- ZnF₂(110) surface, ligand transfer F* + BBr3 → Br* + BFBr2, which hands Br to a top Zn atom (originally bonded to 5 F), 1.65 nm² cell: r2SCAN+rVV10 (remark: the product has a lower form) Br-Zn distance of the newly formed bond in the product 2.47 angstrom